Simulation summary

- BaMg<sub>2</sub>O<sub>14</sub>Si<sub>4</sub>Sr<sub>3</sub> (Cm): HSE06 mixing energy relative to Ba<sub>2</sub>MgSi<sub>2</sub>O<sub>7</sub> and Sr<sub>2</sub>MgSi<sub>2</sub>O<sub>7</sub> in the P-421m structure 1.385 meV/atom
- BaSrMgSi2O7 (P21): vdW-DF-C09 (remark: doubtful: it includes the strain energy of another functional's geometry) mixing energy relative to Ba<sub>2</sub>MgSi<sub>2</sub>O<sub>7</sub> and Sr<sub>2</sub>MgSi<sub>2</sub>O<sub>7</sub> in the P-421m structure 0.449 meV/atom